Computed values

Within r²SCAN, In2GaAs3 [C2/m] (at 2 GPa) is found to have an electronic DOS in a window of about ±0.4 eV centered on the Fermi energy of 0.285 states/eV per atom. ZrMo6P4 [P-6m2] (on the lattice of ZrFe6P4) was studied in GGA-PBEsol, where its electronic DOS in a window of about ±0.4 eV centered on the Fermi energy equals 0.664 states/eV per atom. Within TM, SrPtIn [Pnma] is found to have an electronic DOS in a window of about ±0.4 eV centered on the Fermi energy of 0.520 states/eV per atom. Within GGA-PBEsol, NiTi [P31m] (at 2 GPa) is found to have an electronic DOS in a window of about ±0.4 eV centered on the Fermi energy of 1.159 states/eV per atom and a maximum local spin moment of 0.002 μ_B. Zr3PdNi3P4 [Pm] was studied in SOGGA, where its electronic DOS in a window of about ±0.4 eV centered on the Fermi energy equals 0.367 states/eV per atom. Within LDA, Sc3SiN2 [P63/mmc] (at 6 GPa) is found to have an electronic DOS in a window of about ±0.4 eV centered on the Fermi energy of 0.202 states/eV per atom. Within LDA, TaZr3SnO10 [R3m] is found to have an electronic DOS in a window of about ±0.4 eV centered on the Fermi energy of 0.140 states/eV per atom. TiWAl10 [P312] (+0.5% biaxial strain in the (0001) plane) was studied in GGA-PBEsol, where its electronic DOS in a window of about ±0.4 eV centered on the Fermi energy equals 0.502 states/eV per atom, its spin polarization around the Fermi energy equals -4.41 %, its strain energy Es equals 0.606 meV atom⁻¹ and its half-trace of the in-plane stress tensor (compression negative) equals 1.166 GPa. Within r²SCAN, NbMn3Ga2C2 [P3m1] (spins alternating (11-20) planes) is found to have an electronic DOS in a window of about ±0.4 eV centered on the Fermi energy of 0.509 states/eV per atom and a maximum local spin moment of 2.424 μ_B. Within GGA-PBEsol, Y6As5S [C2/m] (+3% biaxial strain in the (001) plane, other dimensions held) is found to have an electronic DOS in a window of about ±0.4 eV centered on the Fermi energy of 0.178 states/eV per atom, a strain energy Es of 23.45 meV atom⁻¹ and a half-trace of the in-plane stress tensor (compression negative) of 5.279 GPa. Within r²SCAN, Hf3Zr2TaN6 [P3m1] is found to have an electronic DOS in a window of about ±0.4 eV centered on the Fermi energy of 0.268 states/eV per atom, a Hill-averaged shear modulus GH of 170.5 GPa, a Young's modulus E in the Hill approximation of 425.6 GPa, an elastic constant C11 of 549.9 GPa, an elastic constant C12 of 153.7 GPa and an elastic constant C13 of 139.6 GPa. Within rVV10, MoTi2SnS8 [P3m1] is found to have an electronic DOS in a window of about ±0.4 eV centered on the Fermi energy of 0.343 states/eV per atom, a Hill-averaged shear modulus GH of 22.41 GPa, a Young's modulus E in the Hill approximation of 57.08 GPa, an elastic constant C11 of 137.0 GPa, an elastic constant C12 of 31.16 GPa and an elastic constant C13 of 13.65 GPa. Within GGA-PBEsol, HfZnMn [I4mm] is found to have an electronic DOS in a window of about ±0.4 eV centered on the Fermi energy of 0.893 states/eV per atom, a frequency of the highest optical mode at Γ in the computed cell of 211.4 1/cm and a maximum local spin moment of 2.328 μ_B. WPtGe [Pnma] (on the lattice of TiPtGe) was studied in HSE03+SOC, where its electronic DOS in a window of about ±0.4 eV centered on the Fermi energy equals 0.391 states/eV per atom. Within GGA-PBEsol, Pt6GeSi2 [Fmmm] is found to have an electronic DOS in a window of about ±0.4 eV centered on the Fermi energy of 0.273 states/eV per atom. Within LDA, W3ZrS7Te [P3m1] is found to have an electronic DOS in a window of about ±0.4 eV centered on the Fermi energy of 0.158 states/eV per atom. Within GGA-PBEsol, CoAl2SeO8 [Cmmm] is found to have an electronic DOS in a window of about ±0.4 eV centered on the Fermi energy of 0.228 states/eV per atom, a spin polarization around the Fermi energy of -60.47 % and a maximum local spin moment of 0.624 μ_B. HfZr2Ni4Ge4 [Immm] was studied in r²SCAN, where its electronic DOS in a window of about ±0.4 eV centered on the Fermi energy equals 0.404 states/eV per atom. Within PBEsol+SOC, MnGa2Al6 [P-62c] is found to have an electronic DOS in a window of about ±0.4 eV centered on the Fermi energy of 0.316 states/eV per atom. HfZr2PdNi3Sb4 [Pm] (-0.8% biaxial strain in the (001) plane) was studied in r²SCAN, where its electronic DOS in a window of about ±0.4 eV centered on the Fermi energy equals 0.444 states/eV per atom, its strain energy Es equals 1.320 meV atom⁻¹ and its half-trace of the in-plane stress tensor (compression negative) equals -1.329 GPa. Within r²SCAN, Lu9Al3SO2 [P-3m1] is found to have an electronic DOS in a window of about ±0.4 eV centered on the Fermi energy of 0.638 states/eV per atom. Co5O8 [F-43m] was studied in PBEsol+SOC, where its electronic DOS in a window of about ±0.4 eV centered on the Fermi energy equals 0.870 states/eV per atom, its maximum local spin moment equals 2.534 μ_B and its maximum absolute site-resolved orbital moment m_orb equals 0.126 μ_B. TiMo3Se6Te2 [Imm2] (+1.5% biaxial strain in the (010) plane) was studied in r2SCAN+D3(BJ), where its electronic DOS in a window of about ±0.4 eV centered on the Fermi energy equals 0.403 states/eV per atom, its strain energy Es equals 4.959 meV atom⁻¹ and its half-trace of the in-plane stress tensor (compression negative) equals 2.539 GPa. Ti10B5CSi4 [Pm] (+1% uniaxial strain along [100]) was studied in HSE, where its electronic DOS in a window of about ±0.4 eV centered on the Fermi energy equals 0.321 states/eV per atom. Within optB86b-vdW, Ti4Ru2NiAl9 [P4mm] is found to have an electronic DOS in a window of about ±0.4 eV centered on the Fermi energy of 0.703 states/eV per atom. trüstedtite (Ni3Se4) was studied in GGA-PBEsol, where its electronic DOS in a window of about ±0.4 eV centered on the Fermi energy equals 0.629 states/eV per atom, its Hill-averaged shear modulus GH equals 34.76 GPa, its Young's modulus E in the Hill approximation equals 94.54 GPa, its elastic constant C11 equals 159.9 GPa, its elastic constant C12 equals 88.83 GPa and its elastic constant C44 equals 34.25 GPa. Within rev-vdW-DF2, TiMo3Se5Te3 [Cm] (+2.25% biaxial strain in the (100) plane) is found to have an electronic DOS in a window of about ±0.4 eV centered on the Fermi energy of 0.416 states/eV per atom, a strain energy Es of 9.933 meV atom⁻¹ and a half-trace of the in-plane stress tensor (compression negative) of 3.063 GPa. Within GGA-PBEsol, Fe2PdPtTe8 [C2/m] (+2% biaxial strain in the (001) plane, other dimensions held) is found to have an electronic DOS in a window of about ±0.4 eV centered on the Fermi energy of 0.748 states/eV per atom, a spin polarization around the Fermi energy of -42.00 %, a maximum local spin moment of 1.113 μ_B, a strain energy Es of 6.603 meV atom⁻¹ and a half-trace of the in-plane stress tensor (compression negative) of 2.223 GPa. Within BEEF-vdW, FeZn2 [I4/mmm] (spins parallel) is found to have an electronic DOS in a window of about ±0.4 eV centered on the Fermi energy of 0.473 states/eV per atom, a spin polarization around the Fermi energy of -29.67 % and a maximum local spin moment of 2.475 μ_B. Within OFR2, Co13Sn3 [Pm-3m] is found to have an electronic DOS in a window of about ±0.4 eV centered on the Fermi energy of 1.215 states/eV per atom, a spin polarization around the Fermi energy of -68.96 % and a maximum local spin moment of 1.963 μ_B. Pt7Ni5 [Pmm2] (+1% biaxial strain in the (010) plane) was studied in r²SCAN, where its electronic DOS in a window of about ±0.4 eV centered on the Fermi energy equals 0.807 states/eV per atom, its spin polarization around the Fermi energy equals -38.68 %, its maximum local spin moment equals 1.085 μ_B, its strain energy Es equals 3.239 meV atom⁻¹ and its half-trace of the in-plane stress tensor (compression negative) equals 3.861 GPa. Within GGA-PBEsol, Sr4Ni3PdIn4 [Pm] (-2% biaxial strain in the (010) plane) is found to have an electronic DOS in a window of about ±0.4 eV centered on the Fermi energy of 0.633 states/eV per atom and a half-trace of the in-plane stress tensor (compression negative) of -1.644 GPa.